crystal, symmetry, case, theory, remark, result
MgSc2InN, P4/mmm, -, rev-vdW-DF2, -, volume 17.1 Å3/atom
monoclinic Sb4SSeTe4, Pm, -, rVV10, -, volume 31.5 Å3/atom
pyrite-type SnN2, -, -, DFT (PBEsol), -, volume 11.0 Å3/atom
monoclinic Ba2CuAgCd2S5, Cm, "(001) biaxial strain, ε = +0.75%", DFT (PBEsol), -, volume 22.8 Å3/atom
Zn2HfO4, Imma, -, DFT (r2SCAN), -, E_form -2.47 eV per atom
Sc2Cl2I3Br, P1, -, HSE06+D3, -, frequency of the highest optical mode at Γ in the computed cell 315.9 1/cm; mixing energy relative to ScClI2 and ScClBr2 in the C2/m structure 2.705 meV/atom
cubic BaIn2 intermetallic, Fd-3m, -, MS-PBEl, -, E_form -0.51 eV per atom
marcasite-type ruthenium dinitride, -, at p = 6 GPa, DFT (r2SCAN), -, softest optical mode frequency at q = 0 (negative if unstable) 191.0 1/cm
monoclinic Al3GaS4Se2, Cm, -, DFT (r2SCAN), -, volume 24.7 Å3/atom
rhombohedral barium silver arsenide Ba2AgAs, R-3m, -, DFT (r2SCAN), -, volume 40.0 Å3/atom
tetragonal Na2Mg2PSb, P4mm, -, DFT (PBEsol), without LO-TO splitting, highest Γ-point phonon frequency 317 1/cm
monoclinic ordered Sr0.5Ca0.5I2, P2/m, "(100) biaxial strain, ε = +1%", HSE06+BSE, -, refractive index n at 589 nm with electron-hole interaction 2.116